Relaxed structures from a DFT study of the reaction Ta(NMe2)5 → Ta(NMe2)4* + NMe2* (dissociative adsorption) on bare TiN(100)

They can include metastable forms and reference structures, such as a clean host or a free molecule. Learned potentials proposed many of the starting structures, and made any amorphous part.

A slab (C10H30N57TaTi52, net moment 0.8 μB), relaxed in r2SCAN+rVV10 with the first 52 atoms held:
150
Lattice="10.77 0 0 0 10.77 0 0 0 27.5" pbc="T T F"
N 0 0 6
Ti 2.071 0.414 6
N 4.142 0.828 6
Ti 6.214 1.243 6
N 8.285 1.657 6
Ti 10.356 2.071 6
N 1.657 2.485 6
Ti 3.728 2.9 6
N 5.799 3.314 6
Ti 7.87 3.728 6
N 9.942 4.142 6
Ti 1.243 4.557 6
N 3.314 4.971 6
Ti 5.385 5.385 6
N 7.456 5.799 6
Ti 9.527 6.214 6
N 0.828 6.628 6
Ti 2.9 7.042 6
N 4.971 7.456 6
Ti 7.042 7.87 6
N 9.113 8.285 6
Ti 0.414 8.699 6
N 2.485 9.113 6
Ti 4.557 9.527 6
N 6.628 9.942 6
Ti 8.699 10.356 6
Ti 0 0 8.112
N 2.071 0.414 8.112
Ti 4.142 0.828 8.112
N 6.214 1.243 8.112
Ti 8.285 1.657 8.112
N 10.356 2.071 8.112
Ti 1.657 2.485 8.112
N 3.728 2.9 8.112
Ti 5.799 3.314 8.112
N 7.87 3.728 8.112
Ti 9.942 4.142 8.112
N 1.243 4.557 8.112
Ti 3.314 4.971 8.112
N 5.385 5.385 8.112
Ti 7.456 5.799 8.112
N 9.527 6.214 8.112
Ti 0.828 6.628 8.112
N 2.9 7.042 8.112
Ti 4.971 7.456 8.112
N 7.042 7.87 8.112
Ti 9.113 8.285 8.112
N 0.414 8.699 8.112
Ti 2.485 9.113 8.112
N 4.557 9.527 8.112
Ti 6.628 9.942 8.112
N 8.699 10.356 8.112
N 0.002 0 10.233
Ti 2.07 0.425 10.217
N 4.141 0.832 10.228
Ti 6.21 1.275 10.19
N 8.284 1.663 10.227
Ti 10.348 2.073 10.218
N 1.664 2.492 10.239
Ti 3.757 2.945 10.241
Ti 7.824 3.751 10.244
N 9.938 4.143 10.243
Ti 1.274 4.564 10.234
Ti 9.494 6.207 10.229
N 0.827 6.625 10.23
Ti 2.934 7.017 10.227
Ti 7.027 7.823 10.225
N 9.11 8.279 10.23
Ti 0.422 8.695 10.229
N 2.487 9.11 10.225
Ti 4.558 9.497 10.229
N 6.629 9.938 10.222
Ti 8.705 10.347 10.221
N 5.795 3.327 10.294
N 3.324 4.975 10.275
N 7.444 5.793 10.275
N 4.974 7.446 10.253
Ti 5.381 5.392 10.451
Ti 0.002 0 12.229
Ti 4.127 0.81 12.214
N 6.226 1.2 12.249
Ti 8.316 1.64 12.223
Ti 1.647 2.471 12.229
Ti 9.951 4.133 12.225
Ti 0.811 6.631 12.215
Ti 9.123 8.299 12.228
Ti 2.464 9.134 12.217
Ti 6.644 9.962 12.19
N 9.545 6.209 12.349
N 2.875 7.063 12.303
N 7.046 7.908 12.321
N 4.556 9.572 12.334
N 2.068 0.417 12.389
N 10.36 2.067 12.389
N 3.718 2.89 12.379
N 7.884 3.719 12.38
N 1.219 4.546 12.361
Ti 3.261 4.97 12.436
Ti 7.498 5.812 12.439
Ti 4.965 7.546 12.366
N 0.414 8.698 12.394
N 8.704 10.354 12.384
Ti 5.826 3.193 12.487
N 5.38 5.405 12.618
H 2.749 8.067 14.348
H 1.636 6.768 14.417
H 5.281 0.584 14.546
H 7.336 0.965 14.543
N 5.964 2.582 14.518
H 8.094 2.581 14.549
H 8.117 8.168 14.452
H 3.984 1.806 14.572
N 3.083 5.198 14.648
N 7.56 6.113 14.622
Ta 5.253 5.802 14.691
H 9.465 7.018 14.708
N 4.818 7.837 14.742
H 3.621 9.575 14.709
H 6.336 9.356 14.776
C 4.991 1.583 14.929
C 7.24 2.006 14.916
H 2.244 3.277 15.05
H 9.143 4.736 15.013
H 1.001 5.219 14.985
C 1.859 5.902 15.043
C 8.42 7.251 14.961
C 3.529 8.511 14.957
H 7.498 4.146 15.333
H 3.976 3.461 15.424
C 3.021 3.966 15.433
C 8.137 5.013 15.386
C 5.807 8.669 15.452
H 4.931 1.467 16.025
H 7.355 1.926 16.01
H 8.408 7.464 16.041
H 6.539 8.059 15.967
H 3.203 8.447 16.005
H 1.917 6.271 16.077
H 5.31 9.288 16.206
H 8.248 5.285 16.445
H 2.775 4.185 16.481
H 6.077 3.525 16.727
N 5.295 5.473 16.715
H 4.336 7.294 17.186
C 5.698 4.273 17.419
C 4.671 6.376 17.663
H 4.847 3.83 17.961
H 3.798 5.911 18.149
H 6.476 4.486 18.169
H 5.37 6.653 18.468

A slab (C10H30N57TaTi52), relaxed in r2SCAN+rVV10 with the first 52 atoms held:
150
Lattice="10.77 0 0 0 10.77 0 0 0 27.5" pbc="T T F"
N 0 0 6
Ti 2.071 0.414 6
N 4.142 0.828 6
Ti 6.213 1.243 6
N 8.285 1.657 6
Ti 10.356 2.071 6
N 1.657 2.485 6
Ti 3.728 2.9 6
N 5.799 3.314 6
Ti 7.87 3.728 6
N 9.941 4.142 6
Ti 1.243 4.557 6
N 3.314 4.971 6
Ti 5.385 5.385 6
N 7.456 5.799 6
Ti 9.527 6.213 6
N 0.828 6.628 6
Ti 2.9 7.042 6
N 4.971 7.456 6
Ti 7.042 7.87 6
N 9.113 8.285 6
Ti 0.414 8.699 6
N 2.485 9.113 6
Ti 4.557 9.527 6
N 6.628 9.941 6
Ti 8.699 10.356 6
Ti 0 0 8.112
N 2.071 0.414 8.112
Ti 4.142 0.828 8.112
N 6.213 1.243 8.112
Ti 8.285 1.657 8.112
N 10.356 2.071 8.112
Ti 1.657 2.485 8.112
N 3.728 2.9 8.112
Ti 5.799 3.314 8.112
N 7.87 3.728 8.112
Ti 9.941 4.142 8.112
N 1.243 4.557 8.112
Ti 3.314 4.971 8.112
N 5.385 5.385 8.112
Ti 7.456 5.799 8.112
N 9.527 6.213 8.112
Ti 0.828 6.628 8.112
N 2.9 7.042 8.112
Ti 4.971 7.456 8.112
N 7.042 7.87 8.112
Ti 9.113 8.285 8.112
N 0.414 8.699 8.112
Ti 2.485 9.113 8.112
N 4.557 9.527 8.112
Ti 6.628 9.941 8.112
N 8.699 10.356 8.112
Ti 2.027 0.418 10.225
N 4.14 0.826 10.223
Ti 6.244 1.247 10.208
Ti 3.722 2.901 10.209
N 5.808 3.316 10.219
Ti 7.911 3.713 10.23
Ti 1.215 4.53 10.23
N 3.311 4.97 10.231
Ti 5.398 5.386 10.224
N 7.464 5.796 10.234
Ti 9.536 6.187 10.234
N 0.828 6.627 10.239
Ti 2.897 7.039 10.222
N 4.973 7.455 10.234
Ti 7.049 7.878 10.222
N 9.115 8.287 10.238
Ti 0.407 8.724 10.232
N 2.48 9.115 10.234
Ti 4.55 9.521 10.217
N 6.635 9.943 10.232
Ti 8.725 10.393 10.238
N 10.764 0.01 10.279
N 8.293 1.662 10.267
N 1.639 2.48 10.261
N 9.945 4.132 10.275
Ti 10.337 2.069 10.472
Ti 4.157 0.809 12.189
Ti 5.783 3.325 12.206
Ti 3.33 4.988 12.215
Ti 7.449 5.817 12.223
Ti 0.84 6.622 12.228
Ti 4.973 7.455 12.23
Ti 9.112 8.283 12.225
Ti 2.496 9.107 12.229
Ti 6.617 9.921 12.22
N 2.093 0.408 12.347
N 6.179 1.226 12.291
Ti 1.715 2.5 12.281
N 3.749 2.9 12.328
N 7.86 3.751 12.327
N 0.425 8.678 12.345
Ti 8.222 1.654 12.418
Ti 9.931 4.16 12.44
N 1.268 4.567 12.362
N 5.388 5.388 12.394
N 9.53 6.236 12.356
N 2.905 7.041 12.39
N 7.043 7.869 12.393
N 4.558 9.525 12.387
N 8.677 10.339 12.37
Ti 0.003 10.75 12.452
N 10.352 2.072 12.633
H 2.534 1.89 14.173
H 6.645 3.588 14.3
H 5.725 2.079 14.524
H 9.097 9.267 14.549
N 7.812 1.81 14.56
H 6.576 0.092 14.672
N 9.901 4.302 14.706
H 0.16 6.148 14.698
H 1.744 9.28 14.68
N 0.043 10.545 14.661
Ta 10.129 2.042 14.833
C 6.627 2.632 14.827
H 1.215 4.728 14.836
H 8.744 6.071 14.777
H 2.116 0.228 14.877
H 2.845 3.514 14.85
H 7.806 4.581 14.931
H 10.619 8.454 14.903
C 2.481 2.498 15.079
C 0.259 5.136 15.137
C 10.04 9.366 15.092
C 1.399 10.233 15.129
C 7.448 0.538 15.191
C 8.74 5.052 15.195
H 8.258 10.603 15.175
H 3.238 2.049 15.747
N 1.176 2.475 15.675
H 6.494 2.859 15.891
H 7.146 0.679 16.235
H 0.249 5.284 16.224
H 9.808 9.388 16.165
H 1.435 10.065 16.215
H 8.77 5.163 16.288
N 9.568 1.708 16.784
H 8.096 3.206 16.87
C 1.351 3.003 17.027
H 1.957 3.918 17.006
H 0.267 0.286 17.266
C 8.58 2.473 17.506
H 0.401 3.233 17.498
H 1.893 2.278 17.65
C 10.178 0.782 17.709
H 9.459 0.011 18.033
H 7.803 1.838 17.965
H 9.05 3.026 18.339
H 10.518 1.29 18.625

A slab (C10H30N57TaTi52), relaxed in r2SCAN+rVV10 with the first 52 atoms held:
150
Lattice="10.77 0 0 0 10.77 0 0 0 27.5" pbc="T T F"
N 0 0 6
Ti 2.071 0.414 6
N 4.142 0.828 6
Ti 6.213 1.243 6
N 8.285 1.657 6
Ti 10.356 2.071 6
N 1.657 2.485 6
Ti 3.728 2.9 6
N 5.799 3.314 6
Ti 7.87 3.728 6
N 9.941 4.142 6
Ti 1.243 4.557 6
N 3.314 4.971 6
Ti 5.385 5.385 6
N 7.456 5.799 6
Ti 9.527 6.213 6
N 0.828 6.628 6
Ti 2.9 7.042 6
N 4.971 7.456 6
Ti 7.042 7.87 6
N 9.113 8.285 6
Ti 0.414 8.699 6
N 2.485 9.113 6
Ti 4.557 9.527 6
N 6.628 9.941 6
Ti 8.699 10.356 6
Ti 0 0 8.112
N 2.071 0.414 8.112
Ti 4.142 0.828 8.112
N 6.213 1.243 8.112
Ti 8.285 1.657 8.112
N 10.356 2.071 8.112
Ti 1.657 2.485 8.112
N 3.728 2.9 8.112
Ti 5.799 3.314 8.112
N 7.87 3.728 8.112
Ti 9.941 4.142 8.112
N 1.243 4.557 8.112
Ti 3.314 4.971 8.112
N 5.385 5.385 8.112
Ti 7.456 5.799 8.112
N 9.527 6.213 8.112
Ti 0.828 6.628 8.112
N 2.9 7.042 8.112
Ti 4.971 7.456 8.112
N 7.042 7.87 8.112
Ti 9.113 8.285 8.112
N 0.414 8.699 8.112
Ti 2.485 9.113 8.112
N 4.557 9.527 8.112
Ti 6.628 9.941 8.112
N 8.699 10.356 8.112
N 10.768 0.001 10.234
Ti 2.074 0.417 10.222
N 4.142 0.829 10.238
Ti 6.204 1.269 10.234
N 8.277 1.66 10.234
Ti 10.343 2.071 10.224
N 1.66 2.486 10.231
Ti 3.755 2.926 10.231
Ti 7.83 3.743 10.23
N 9.933 4.14 10.218
Ti 1.249 4.555 10.209
Ti 9.496 6.209 10.209
N 0.831 6.63 10.223
Ti 2.944 7.038 10.226
Ti 7.016 7.834 10.238
N 9.106 8.283 10.232
Ti 0.421 8.706 10.216
N 2.491 9.112 10.234
Ti 4.564 9.503 10.232
N 6.626 9.939 10.238
Ti 8.692 10.348 10.222
N 5.796 3.324 10.275
N 3.331 4.977 10.26
N 7.447 5.795 10.267
N 4.977 7.446 10.279
Ti 5.404 5.387 10.472
Ti 10.767 0.002 12.23
Ti 4.13 0.835 12.228
Ti 8.292 1.638 12.223
Ti 1.641 2.467 12.215
Ti 9.958 4.131 12.206
Ti 0.814 6.647 12.189
Ti 9.124 8.306 12.22
Ti 2.475 9.119 12.229
Ti 6.628 9.943 12.225
N 7.882 3.705 12.327
N 1.222 4.556 12.328
Ti 3.256 4.956 12.281
N 9.562 6.23 12.291
N 2.878 7.048 12.348
N 4.546 9.548 12.344
N 2.066 0.415 12.39
N 6.21 1.22 12.356
N 10.353 2.068 12.394
N 3.703 2.889 12.362
Ti 5.811 3.297 12.441
Ti 7.519 5.804 12.417
N 7.064 7.887 12.369
N 0.413 8.701 12.386
N 8.698 10.357 12.393
Ti 4.968 7.477 12.45
N 5.389 5.385 12.633
H 2.449 5.575 14.168
H 9.094 3.869 14.298
H 10.018 5.375 14.526
H 6.653 8.954 14.546
N 7.931 5.649 14.563
H 4.811 1.312 14.701
N 5.842 3.157 14.706
H 9.174 7.361 14.674
N 4.933 7.683 14.66
H 3.233 8.95 14.679
H 6.997 1.387 14.775
H 3.758 2.733 14.835
H 2.135 3.947 14.84
C 9.114 4.823 14.827
Ta 5.617 5.418 14.833
H 7.936 2.875 14.933
H 2.86 7.233 14.886
H 5.133 9.775 14.89
C 4.712 2.325 15.138
C 2.497 4.963 15.073
C 3.578 7.999 15.132
C 5.708 8.862 15.087
C 7.002 2.405 15.195
C 8.303 6.918 15.195
H 7.497 7.629 15.186
N 3.799 4.985 15.674
H 1.736 5.41 15.737
H 9.246 4.593 15.891
H 4.721 2.18 16.226
H 8.608 6.773 16.238
H 3.546 8.172 16.216
H 5.936 8.845 16.161
H 6.97 2.292 16.288
N 6.176 5.749 16.785
H 7.644 4.248 16.871
H 3.013 3.547 17.006
C 3.62 4.462 17.026
H 4.713 7.177 17.265
H 4.567 4.233 17.502
C 7.162 4.982 17.507
H 3.075 5.189 17.645
C 5.569 6.679 17.708
H 7.94 5.615 17.966
H 6.292 7.447 18.031
H 6.691 4.431 18.34
H 5.228 6.174 18.626

A slab (C10H30N57TaTi52), relaxed in r2SCAN+rVV10 with the first 52 atoms held:
150
Lattice="10.77 0 0 0 10.77 0 0 0 27.5" pbc="T T F"
N 0 0 6
Ti 2.071 0.414 6
N 4.142 0.828 6
Ti 6.213 1.243 6
N 8.285 1.657 6
Ti 10.356 2.071 6
N 1.657 2.485 6
Ti 3.728 2.9 6
N 5.799 3.314 6
Ti 7.87 3.728 6
N 9.941 4.142 6
Ti 1.243 4.557 6
N 3.314 4.971 6
Ti 5.385 5.385 6
N 7.456 5.799 6
Ti 9.527 6.213 6
N 0.828 6.628 6
Ti 2.9 7.042 6
N 4.971 7.456 6
Ti 7.042 7.87 6
N 9.113 8.285 6
Ti 0.414 8.699 6
N 2.485 9.113 6
Ti 4.557 9.527 6
N 6.628 9.941 6
Ti 8.699 10.356 6
Ti 0 0 8.112
N 2.071 0.414 8.112
Ti 4.142 0.828 8.112
N 6.213 1.243 8.112
Ti 8.285 1.657 8.112
N 10.356 2.071 8.112
Ti 1.657 2.485 8.112
N 3.728 2.9 8.112
Ti 5.799 3.314 8.112
N 7.87 3.728 8.112
Ti 9.941 4.142 8.112
N 1.243 4.557 8.112
Ti 3.314 4.971 8.112
N 5.385 5.385 8.112
Ti 7.456 5.799 8.112
N 9.527 6.213 8.112
Ti 0.828 6.628 8.112
N 2.9 7.042 8.112
Ti 4.971 7.456 8.112
N 7.042 7.87 8.112
Ti 9.113 8.285 8.112
N 0.414 8.699 8.112
Ti 2.485 9.113 8.112
N 4.557 9.527 8.112
Ti 6.628 9.941 8.112
N 8.699 10.356 8.112
N 10.768 0.001 10.234
Ti 2.074 0.417 10.222
N 4.142 0.829 10.239
Ti 6.204 1.269 10.234
N 8.277 1.66 10.234
Ti 10.343 2.071 10.224
N 1.66 2.486 10.231
Ti 3.755 2.926 10.231
Ti 7.83 3.743 10.23
N 9.933 4.14 10.219
Ti 1.249 4.555 10.209
Ti 9.496 6.209 10.208
N 0.831 6.63 10.223
Ti 2.944 7.038 10.226
Ti 7.015 7.834 10.238
N 9.106 8.283 10.232
Ti 0.422 8.705 10.216
N 2.491 9.112 10.234
Ti 4.564 9.503 10.232
N 6.626 9.939 10.238
Ti 8.691 10.349 10.222
N 5.796 3.324 10.275
N 3.331 4.977 10.26
N 7.448 5.795 10.267
N 4.977 7.446 10.279
Ti 5.404 5.387 10.474
Ti 10.767 0.002 12.23
Ti 4.13 0.835 12.228
Ti 8.291 1.638 12.223
Ti 1.641 2.467 12.215
Ti 9.958 4.131 12.206
Ti 0.814 6.648 12.189
Ti 9.124 8.306 12.22
Ti 2.475 9.12 12.229
Ti 6.629 9.943 12.225
N 7.881 3.705 12.327
N 1.222 4.556 12.328
Ti 3.255 4.955 12.28
N 9.562 6.23 12.291
N 2.878 7.048 12.348
N 4.546 9.547 12.344
N 2.066 0.415 12.39
N 6.21 1.22 12.356
N 10.353 2.068 12.393
N 3.703 2.889 12.363
Ti 5.809 3.297 12.441
Ti 7.52 5.803 12.417
N 7.064 7.887 12.37
N 0.413 8.701 12.386
N 8.698 10.357 12.393
Ti 4.968 7.476 12.453
N 5.389 5.385 12.634
H 2.443 5.574 14.17
H 9.097 3.868 14.297
H 10.016 5.377 14.526
H 6.654 8.955 14.549
N 7.929 5.646 14.561
H 4.811 1.309 14.704
N 5.842 3.155 14.708
H 9.157 7.37 14.67
N 4.934 7.684 14.662
H 3.233 8.949 14.681
H 6.995 1.383 14.776
H 3.758 2.73 14.838
H 2.135 3.945 14.838
C 9.114 4.823 14.826
Ta 5.614 5.415 14.831
H 7.937 2.87 14.926
H 2.861 7.232 14.885
H 5.132 9.776 14.888
C 4.713 2.322 15.141
C 2.494 4.961 15.073
C 3.579 7.997 15.133
C 5.708 8.864 15.088
C 7.003 2.402 15.193
C 8.294 6.915 15.196
H 7.479 7.615 15.197
N 3.797 4.985 15.674
H 1.733 5.404 15.74
H 9.245 4.592 15.89
H 4.723 2.178 16.229
H 8.608 6.768 16.236
H 3.546 8.169 16.218
H 5.933 8.85 16.162
H 6.975 2.291 16.287
N 6.176 5.744 16.784
H 7.642 4.241 16.871
H 3.012 3.546 17.006
C 3.618 4.462 17.026
H 4.713 7.174 17.264
H 4.566 4.233 17.502
C 7.161 4.977 17.506
H 3.073 5.188 17.645
C 5.57 6.676 17.706
H 7.94 5.61 17.964
H 6.293 7.445 18.027
H 6.689 4.428 18.34
H 5.23 6.173 18.625

A slab (C10H30N57TaTi52), relaxed in r2SCAN+rVV10 with the first 52 atoms held:
150
Lattice="10.77 0 0 0 10.77 0 0 0 27.5" pbc="T T F"
N 0 0 6
Ti 2.071 0.414 6
N 4.142 0.828 6
Ti 6.214 1.243 6
N 8.285 1.657 6
Ti 10.356 2.071 6
N 1.657 2.485 6
Ti 3.728 2.9 6
N 5.799 3.314 6
Ti 7.87 3.728 6
N 9.942 4.142 6
Ti 1.243 4.557 6
N 3.314 4.971 6
Ti 5.385 5.385 6
N 7.456 5.799 6
Ti 9.527 6.214 6
N 0.828 6.628 6
Ti 2.9 7.042 6
N 4.971 7.456 6
Ti 7.042 7.87 6
N 9.113 8.285 6
Ti 0.414 8.699 6
N 2.485 9.113 6
Ti 4.557 9.527 6
N 6.628 9.942 6
Ti 8.699 10.356 6
Ti 0 0 8.112
N 2.071 0.414 8.112
Ti 4.142 0.828 8.112
N 6.214 1.243 8.112
Ti 8.285 1.657 8.112
N 10.356 2.071 8.112
Ti 1.657 2.485 8.112
N 3.728 2.9 8.112
Ti 5.799 3.314 8.112
N 7.87 3.728 8.112
Ti 9.942 4.142 8.112
N 1.243 4.557 8.112
Ti 3.314 4.971 8.112
N 5.385 5.385 8.112
Ti 7.456 5.799 8.112
N 9.527 6.214 8.112
Ti 0.828 6.628 8.112
N 2.9 7.042 8.112
Ti 4.971 7.456 8.112
N 7.042 7.87 8.112
Ti 9.113 8.285 8.112
N 0.414 8.699 8.112
Ti 2.485 9.113 8.112
N 4.557 9.527 8.112
Ti 6.628 9.942 8.112
N 8.699 10.356 8.112
N 0 0.001 10.243
Ti 2.071 0.414 10.228
N 4.142 0.828 10.243
Ti 6.212 1.247 10.231
N 8.284 1.656 10.241
Ti 10.354 2.076 10.231
N 1.657 2.485 10.243
Ti 3.731 2.901 10.229
N 5.799 3.315 10.238
Ti 7.871 3.728 10.233
N 9.94 4.143 10.236
Ti 1.236 4.555 10.231
N 3.312 4.971 10.241
Ti 5.386 5.386 10.233
N 7.456 5.799 10.241
Ti 9.527 6.212 10.232
N 0.83 6.628 10.24
Ti 2.906 7.044 10.231
N 4.972 7.455 10.236
Ti 7.041 7.87 10.233
N 9.113 8.283 10.238
Ti 0.411 8.698 10.229
N 2.485 9.113 10.243
Ti 4.559 9.522 10.23
N 6.628 9.943 10.241
Ti 8.7 10.351 10.231
Ti 0.001 0 12.239
Ti 4.141 0.828 12.238
Ti 8.286 1.654 12.234
Ti 1.656 2.484 12.238
Ti 3.311 4.968 12.233
Ti 7.456 5.799 12.233
Ti 0.831 6.631 12.232
Ti 2.486 9.114 12.238
Ti 6.626 9.944 12.233
Ti 5.798 3.315 12.251
Ti 9.941 4.145 12.253
Ti 4.971 7.453 12.253
Ti 9.114 8.284 12.251
N 2.071 0.414 12.393
N 6.214 1.239 12.39
N 10.356 2.07 12.397
N 3.726 2.898 12.396
N 7.867 3.728 12.379
N 1.247 4.558 12.386
N 5.385 5.385 12.38
N 9.527 6.214 12.38
N 2.895 7.041 12.387
N 7.045 7.871 12.379
N 0.417 8.7 12.396
N 4.556 9.529 12.397
N 8.698 10.36 12.39
H 10.464 4.56 14.524
H 4.456 7.045 14.527
H 6.097 2.826 14.58
H 8.803 8.776 14.59
H 8.87 3.739 14.683
H 6.053 7.858 14.689
H 5.267 4.398 14.839
H 9.644 7.208 14.842
C 9.728 4.126 15.234
C 5.194 7.474 15.239
C 5.704 3.534 15.337
C 9.205 8.069 15.345
H 10.252 3.279 15.706
H 4.672 8.321 15.713
H 4.907 2.982 15.859
H 10.002 8.625 15.862
H 7.809 2.107 15.951
H 7.101 9.487 15.987
N 6.762 3.935 16.236
N 9.32 5.115 16.2
H 3.704 5.517 16.166
H 0.441 6.085 16.165
N 5.598 6.481 16.201
N 8.155 7.66 16.25
Ta 7.459 5.796 16.704
C 7.421 2.747 16.758
C 7.497 8.842 16.786
C 10.492 5.643 16.875
C 4.425 5.954 16.876
H 6.709 2.136 17.332
H 8.252 3.013 17.412
H 0.253 4.844 17.412
H 3.898 6.753 17.417
H 6.671 8.568 17.443
H 8.212 9.45 17.36
H 4.695 5.178 17.594
H 10.221 6.416 17.596
N 7.46 5.791 18.687
H 6.314 4.038 18.893
H 8.607 7.542 18.897
C 6.807 4.789 19.509
C 8.127 6.782 19.512
H 8.896 6.313 20.143
H 7.534 4.278 20.156
H 6.051 5.248 20.161
H 7.412 7.282 20.18

A slab (C10H30N57TaTi52), relaxed in r2SCAN+rVV10 with the first 52 atoms held:
150
Lattice="10.77 0 0 0 10.77 0 0 0 27.5" pbc="T T F"
N 0 0 6
Ti 2.071 0.414 6
N 4.142 0.828 6
Ti 6.213 1.243 6
N 8.285 1.657 6
Ti 10.356 2.071 6
N 1.657 2.485 6
Ti 3.728 2.9 6
N 5.799 3.314 6
Ti 7.87 3.728 6
N 9.941 4.142 6
Ti 1.243 4.557 6
N 3.314 4.971 6
Ti 5.385 5.385 6
N 7.456 5.799 6
Ti 9.527 6.213 6
N 0.828 6.628 6
Ti 2.9 7.042 6
N 4.971 7.456 6
Ti 7.042 7.87 6
N 9.113 8.285 6
Ti 0.414 8.699 6
N 2.485 9.113 6
Ti 4.557 9.527 6
N 6.628 9.941 6
Ti 8.699 10.356 6
Ti 0 0 8.112
N 2.071 0.414 8.112
Ti 4.142 0.828 8.112
N 6.213 1.243 8.112
Ti 8.285 1.657 8.112
N 10.356 2.071 8.112
Ti 1.657 2.485 8.112
N 3.728 2.9 8.112
Ti 5.799 3.314 8.112
N 7.87 3.728 8.112
Ti 9.941 4.142 8.112
N 1.243 4.557 8.112
Ti 3.314 4.971 8.112
N 5.385 5.385 8.112
Ti 7.456 5.799 8.112
N 9.527 6.213 8.112
Ti 0.828 6.628 8.112
N 2.9 7.042 8.112
Ti 4.971 7.456 8.112
N 7.042 7.87 8.112
Ti 9.113 8.285 8.112
N 0.414 8.699 8.112
Ti 2.485 9.113 8.112
N 4.557 9.527 8.112
Ti 6.628 9.941 8.112
N 8.699 10.356 8.112
N 0.002 0.003 10.24
Ti 2.059 0.433 10.212
N 4.139 0.829 10.229
Ti 6.212 1.245 10.215
N 8.295 1.658 10.241
Ti 3.682 2.896 10.216
N 5.795 3.311 10.227
Ti 7.904 3.742 10.217
N 3.305 4.966 10.229
Ti 5.389 5.382 10.225
N 7.471 5.804 10.236
Ti 2.862 7.026 10.214
N 4.968 7.453 10.228
Ti 7.078 7.872 10.216
N 2.478 9.115 10.229
Ti 4.558 9.526 10.218
N 6.633 9.942 10.228
Ti 8.713 10.34 10.23
Ti 10.387 2.105 10.252
N 1.653 2.489 10.272
N 9.939 4.15 10.287
Ti 1.211 4.55 10.264
N 0.823 6.62 10.271
N 9.117 8.283 10.257
Ti 0.395 8.672 10.254
Ti 9.558 6.223 10.378
Ti 0.011 0.018 12.228
Ti 4.154 0.821 12.217
Ti 8.269 1.642 12.22
Ti 5.796 3.298 12.203
Ti 3.339 4.971 12.22
Ti 7.388 5.784 12.221
Ti 4.971 7.466 12.204
Ti 2.511 9.115 12.21
Ti 6.609 9.951 12.217
N 2.083 0.39 12.313
N 3.743 2.898 12.336
N 7.845 3.714 12.307
N 2.948 7.052 12.305
N 7.022 7.873 12.322
N 6.21 1.245 12.391
N 10.348 2.064 12.415
Ti 9.909 4.119 12.419
N 1.265 4.542 12.356
N 5.382 5.38 12.41
Ti 9.088 8.325 12.38
N 0.433 8.736 12.375
N 4.561 9.524 12.396
N 8.684 10.374 12.379
Ti 1.697 2.471 12.528
N 9.491 6.227 12.501
Ti 0.85 6.636 12.453
N 1.933 2.209 14.523
H 1.548 8.788 14.541
H 7.372 5.307 14.625
H 3.125 5.638 14.578
N 1.307 6.693 14.616
N 8.864 8.229 14.635
H 0.264 0.954 14.675
H 7.409 3.548 14.674
N 9.333 4.438 14.718
H 1.681 4.606 14.741
Ta 9.983 6.426 14.688
H 6.882 7.472 14.803
H 3.041 7.866 14.789
H 7.007 9.23 14.772
H 3.712 3.285 14.851
H 10.625 9.362 14.942
C 2.122 5.554 15.041
C 1.976 7.922 15.048
H 1.82 0.166 15.06
C 1.243 1.107 15.14
C 7.91 4.445 15.059
C 7.492 8.31 15.139
H 9.121 10.27 15.062
H 3.853 1.551 15.165
C 3.166 2.424 15.238
C 9.601 9.312 15.301
H 0.274 3.397 15.392
H 9.529 2.517 15.535
C 9.989 3.508 15.64
H 7.764 4.486 16.143
H 2.302 5.532 16.122
H 1.902 8.105 16.126
H 1.06 1.277 16.216
H 7.476 8.362 16.233
H 2.989 2.58 16.316
H 9.616 9.18 16.391
H 9.881 3.831 16.684
N 10.11 6.515 16.738
H 7.992 6.418 16.848
H 1.383 6.66 17.26
C 8.868 6.458 17.494
C 0.405 6.584 17.717
H 8.755 7.339 18.146
H 8.833 5.574 18.152
H 0.409 5.694 18.366
H 0.278 7.455 18.381
